HfNb5Pd2 (space group #71), (100) in-plane biaxial strain of -2% by DFT-r2SCAN → first-shell Pd bond distance (max.) 3.031 Å, lattice strain Δd/d0 of the (100) planes 3.338 %
ordered Cs1.5Rb0.5PdTe2 (space group #5), at p = 2 GPa by DFT-r2SCAN → first-shell Pd bond distance (max.) 2.660 Å, relative volume change -7.324 %
PdAgO2 (space group #47), (001) in-plane biaxial strain of -1% by DFT-r2SCAN → first-shell Pd bond distance (max.) 2.004 Å, lattice strain Δd/d0 of the (001) planes 1.001 %
Pd5Sn (space group C2/m), +3% biaxial strain in the (010) plane by DFT-r2SCAN → first-shell Pd bond distance (max.) 2.897 Å, lattice strain Δd/d0 of the (010) planes -4.382 %
CoCuPd8 (space group #65), at p = 6 GPa by DFT-r2SCAN → first-shell Pd bond distance (max.) 2.761 Å, relative volume change -3.009 %
MgPd5 (space group #65), at p = 4.5 GPa by DFT-r2SCAN → first-shell Pd bond distance (max.) 2.777 Å, relative volume change -2.630 %
PdSe2 (palladium diselenide) (space group #14), (001) in-plane biaxial strain of -1% by rVV10 → first-shell Pd bond distance (max.) 2.515 Å, lattice strain Δd/d0 of the (001) planes 2.324 %
BaPd2Sn2 (space group C2/m), +2.4% uniaxial strain along [100] by DFT-r2SCAN → first-shell Pd bond distance (max.) 2.995 Å, mean transverse strain ε_trans -0.662 %
WPd2 (space group #71), (001) in-plane biaxial strain of +1% by DFT-r2SCAN → first-shell Pd bond distance (max.) 2.789 Å, lattice strain Δd/d0 of the (001) planes -0.682 %
SrPdO3 (space group #12), (010) in-plane biaxial strain of +1% by DFT-r2SCAN → first-shell Pd bond distance (max.) 2.030 Å, lattice strain Δd/d0 of the (010) planes -0.656 %
KRb3Pd2H4 (space group Amm2), -1.6% uniaxial strain along [010] by DFT-HSE06 → first-shell Pd bond distance (max.) 1.710 Å, mean transverse strain ε_trans 0.321 %
W2AuPd3 (space group #25), uniaxially strained by +1.6% along [001] by DFT-r2SCAN → first-shell Pd bond distance (max.) 2.924 Å, mean transverse strain ε_trans -0.449 %
PdAu4Sn (space group #12), (010) in-plane biaxial strain of +2.25% by DFT-r2SCAN → first-shell Pd bond distance (max.) 3.098 Å, lattice strain Δd/d0 of the (010) planes -3.519 %